Simulation summary

Task: estimate the optB88-vdW result for La2RuSi(11-20) (R3m, #160) (slab thickness = 4.2 Å).
Answer: density of states N(E) averaged over approximately E_F ± 0.2 eV 1.343 states/eV per atom

Q: What does MACE-MPA-0 (machine-learned potential) give for Li substituting for Sn in Sn2TiO4 (P42/mbc) (1 in 8)?
A: The substitution energy is -1.40 eV.

Task: estimate the vdW-DF-cx result for a (110)-oriented film of MgY2Au (thickness of about 8 Å, with substitution of the outermost Au by Pd) (remark: doubtful).
Answer: density of states N(E) averaged over approximately E_F ± 0.2 eV 1.084 states/eV per atom

Task: estimate the DFT-HSE06 result for a (010)-oriented film of NbMo4 (thickness ≈ 9 Å, indexed as {110} in the underlying cubic cell).
Answer: calculated band gap 0.00 eV

Q: What does DFT (LDA) give for a neutral Ge vacancy defect (Vac_Ge) (site 2 of 3) in SrGe2 (Pnma, #62) (supercell of 24 atoms, under germanium-rich conditions) (remark: doubtful: it includes the strain energy of another functional's geometry)?
A: The defect formation energy is 1.37 eV.

Task: estimate the DFT (LDA) result for ZrMoO4(100) (Cmmm, #65) (slab thickness = 13.4 Å) (remark: doubtful: a missing or small moment may come from starting with too little spin, or none).
Answer: density of states N(E) averaged over approximately E_F ± 0.2 eV 0.811 states/eV per atom and largest local spin magnetic moment μ_spin 0.000 μ_B

Q: What does HSE03 give for Sr4Ca4Si3Ge (I4mm, #107)?
A: The calculated band gap is 0.70 eV.

Task: estimate the DFT (LDA) result for a free-standing 2D crystal of BiSbSe3 (Pmn2_1, #31) (3-layer slab) (remark: doubtful).
Answer: E_vac − E_CBM 4.51 eV

Task: estimate the DFT-PBEsol result for Sc4Ir3Ag(11-20) (R-3m, #166) (slab thickness = 6.8 Å).
Answer: E_vac − E_F 3.98 eV

Task: estimate the HSE03 result for HgZn2Se3(010) (Cc, #9) (slab thickness = 18.5 Å).
Answer: calculated band gap 1.58 eV

Q: What does DFT (LDA) give for a neutral Se-on-Te antisite (Se_Te) in CuTe2Se2 (P-1, #2) (30-atom supercell)?
A: The density of states N(E) averaged over approximately E_F ± 0.4 eV is 0.415 states/eV per atom.

Q: What does BEEF-vdW give for Ba2ZnNAs(010) (P2_1/m, #11) (slab thickness = 4.1 Å)?
A: The ionization potential is 2.67 eV.

Q: What does DFT-PBEsol give for BaPbRu2O6 (P3m1) (remark: doubtful: the cell and its end members may not have kept one structure)?
A: The mixing enthalpy with respect to P63mc BaRuO3 and P63mc PbRuO3 is 6.077 meV/atom.

Q: What does r2SCAN0 give for GaNbO4 (C2/m)?
A: The calculated maximum gap around the Fermi energy is 6.340 eV and the calculated energy gap between occupied and unoccupied states is 6.340 eV.

Task: estimate the DFT-HSE06 result for an Ir-for-Co substitution (Ir_Co) in CoNiCuSi (F-43m, #216) (1 out of 8) (remark: doubtful).
Answer: total magnetization of the cell 11.28 μ_B and largest local spin magnetic moment μ_spin 1.742 μ_B

Q: What does r2SCAN+rVV10 give for a Ni-for-Zn substitution (Ni_Zn) (site 1 of 2) in monoclinic ZnAs2 (1 out of 8) (remark: doubtful: the moment doesn't fit the electron count, so bands are partly filled on this k-mesh)?
A: The total magnetization of the cell is 1.056 μ_B and the largest local spin magnetic moment μ_spin is 0.597 μ_B.

Q: What does DFT-PBEsol give for Ga7Al7O13F (R3, #146)?
A: The density of states N(E) averaged over approximately E_F ± 0.4 eV is 0.102 states/eV per atom.

Task: estimate the DFT-HSE06 result for Ba2MgAsSb(100) (Cmc2_1, #36) (slab thickness = 4.7 Å).
Answer: calculated lowest direct bandgap 1.469 eV

Q: What does DFT-r2SCAN give for Ti substituting for V in VTaO4 (I-4m2) (1 in 5)?
A: The density of states N(E) averaged over approximately E_F ± 0.4 eV is 0.175 states/eV per atom, the spin polarization ratio near the Fermi energy is 80.65 %, the total magnetization of the cell is 8.828 μ_B and the largest local spin magnetic moment μ_spin is 1.763 μ_B.

Task: estimate the PBEsol+U result for NbVO5(010) (P2_1/m, #11) (slab thickness = 9.2 Å).
Answer: calculated lowest direct bandgap 1.898 eV

Task: estimate the DFT-HSE06 result for CoCu2Al(11-20) (R3m, #160) (slab thickness = 3.9 Å) (remark: doubtful: it includes the strain energy of another functional's geometry).
Answer: surface formation energy 1.45 J/m²

Task: estimate the DFT-PBEsol result for FrAuI2Cl(100) (I4/mmm, #139) (slab thickness = 8.1 Å).
Answer: surface formation energy 0.13 J/m²

Task: estimate the DFT-r2SCAN result for CrRh3 (I4/mmm, #139).
Answer: total magnetic moment per atom 0.51 Bohr magnetons per atom

Q: What does HSE06+D3 give for a free-standing 2D crystal of Bi2SSeI2 (Pm, #6) (2-layer slab) (remark: doubtful)?
A: The E_vac − E_CBM is 4.35 eV.

Task: estimate the DFT-HSE06 result for TiSb2P2 (Amm2, #38) (remark: doubtful: the cell and its end members may not have kept one structure).
Answer: mixing enthalpy with respect to Cmmm TiP4 and Cmmm TiSb4 18.07 meV/atom

Task: estimate the DFT-r2SCAN result for Zr2NiSi2 (C2/m, #12).
Answer: unit-cell parameter a 9.817 Å, unit cell dimension b 3.884 Å, c-axis length 9.503 Å, density 6.171 g cm⁻³, avg. NN distance r_NN 2.480 Å and lattice angle β of the conventional cell 118.0 °

Task: estimate the DFT-r2SCAN result for Cu3Ge(311) (Pm-3m, #221) (slab thickness = 6.6 Å).
Answer: E_vac − E_F 4.58 eV
Experimentally, Cu3Ge (ε1, orthorhombic, Pmmn) has a work function of 4.47 eV (film, epitaxial on c-plane sapphire, average, calibrated against HOPG, KPFM).

Task: estimate the MACE-MPA-0 (machine-learned potential) result for the (10-10) surface of Mg3La3Au2In (P-62m) (19.6 Å film).
Answer: surface formation energy 0.84 J/m²

Task: estimate the DFT-r2SCAN result for BeHg3Te4 (I-42m).
Answer: density 7.337 g cm⁻³, avg. NN distance r_NN 2.610 Å, unit-cell parameter a 6.345 Å, c-axis length 12.61 Å and average distance d_avg from Hg to the 4 nearest atoms 2.844 Å

Q: What does mBEEF give for a neutral Co vacancy in MnRuCoSi (F-43m) (32-atom cell) (remark: doubtful)?
A: The density of states N(E) averaged over approximately E_F ± 0.4 eV is 0.504 states/eV per atom, the spin polarization ratio near the Fermi energy is 67.97 %, the total magnetization of the cell is 29.65 μ_B and the largest local spin magnetic moment μ_spin is 3.394 μ_B.

Task: estimate the DFT-HSE06 result for NaGeP(11-20) (P6_3mc, #186) (slab thickness = 9.0 Å).
Answer: surface formation energy 0.76 J/m²

Q: What does rev-vdW-DF2 give for Ti2Pt2SeS3Te4 (P1, #1) (remark: doubtful: it relaxed to a cell whose proportions differ from the given one's by over 8%)?
A: The volume is 22.6 Å³ per atom.